[scalar-relativistic r²SCAN] isolated neutral H–Kr diatomic system, lowest-energy state found, separate α and β spatial orbitals: number of excess majority-spin electrons at a distance of 1.2 Å = 1, number of excess majority-spin electrons at a distance of 1.3 Å = 1, number of excess majority-spin electrons at a distance of 1.4 Å = 1, number of excess majority-spin electrons at a distance of 1.5 Å = 1, number of excess majority-spin electrons at a distance of 1.6 Å = 1, number of excess majority-spin electrons at a distance of 1.8 Å = 1
[scalar-relativistic r²SCAN] an isolated pair of neutral Ne and Pt atoms, lowest electronic state found, spin-unrestricted: number of excess majority-spin electrons at a distance of 2.4 Å = 2, number of excess majority-spin electrons at a distance of 2.6 Å = 2, number of excess majority-spin electrons at a distance of 2.8 Å = 2
[scalar-relativistic CCSD(T)] isolated neutral Cl–Ta diatomic system, lowest-energy state found, separate α and β spatial orbitals (remark: unlike r2SCAN's): number of excess majority-spin electrons at a distance of 0.7 Å = 0.00, number of excess majority-spin electrons at a distance of 1.2 Å = 2, number of excess majority-spin electrons at a distance of 1.3 Å = 2, number of excess majority-spin electrons at a distance of 1.4 Å = 2, number of excess majority-spin electrons at a distance of 1.5 Å = 2, number of excess majority-spin electrons at a distance of 1.6 Å = 2
[scalar-relativistic r²SCAN] isolated neutral O–Ar diatomic system, lowest-energy state found, separate α and β spatial orbitals: number of excess majority-spin electrons at a distance of 0.1 Å = 2, number of excess majority-spin electrons at a distance of 0.125 Å = 2, number of excess majority-spin electrons at a distance of 0.15 Å = 2, number of excess majority-spin electrons at a distance of 0.2 Å = 2, number of excess majority-spin electrons at a distance of 0.25 Å = 2, number of excess majority-spin electrons at a distance of 0.3 Å = 2